Within GGA-PBEsol, CdLa2MoO6 (R-3, no. 148) (-3% biaxial strain in the (0001) plane, other dimensions held) (remark: doubtful) is found to have a strain energy per atom of 32.29 meV per atom.
As5Ga4In2Sb (P3m1, no. 156) (+2% uniaxial strain along [11-20], other dimensions held) was studied in GFN1-xTB (tight binding), where its strain energy per atom equals 2.482 meV per atom and its uniaxial tensile stress (negative in compression) equals 1.572 GPa.
ordered W0.5Mo0.5O3 (P4/mmm, no. 123) (at 2.5 GPa) was studied in GGA-PBEsol, where its average volume per atom equals 13.6 Å³/atom.
Within GGA-PBEsol, ordered NaMnAs0.5Sb0.5 (P4mm, no. 99) (-2.25% biaxial strain in the (001) plane) is found to have an average volume per atom of 20.3 Å³/atom.
Within GGA-PBE, OZn (F-43m, no. 216) (-0.8% uniaxial strain along [111]) is found to have a computed smallest direct gap of 0.648 eV. In experiments on unstrained OZn (zinc blende, F-43m), the band gap is 3.27 eV.
rutile O2Ti (at 6 GPa) was studied in LDA (remark: doubtful), where its me* equals 0.76 mₑ. Experiment gives O2Ti (anatase, I41/amd) at ambient pressure an electron mass of 1 m_e (approximate).
BiFe2O6Ti (R3, no. 146) was studied in GGA-PBEsol (remark: not the ground state), where its calculated density equals 6.718 g/cm³, its ⟨dNN⟩ equals 1.979 angstrom, its lattice parameter along the a axis equals 5.295 angstrom, its c lattice constant equals 14.19 angstrom and its average of the 6 shortest interatomic distances from the Ti site equals 1.990 angstrom.
Within GGA-PBE, Lu2TaNbO8 (P2) (+2.4% biaxial strain in the (010) plane) (remark: doubtful) is found to have a hole conductivity effective mass (directional harmonic mean) of 1.657 mₑ and a strain energy per atom of 12.40 meV per atom.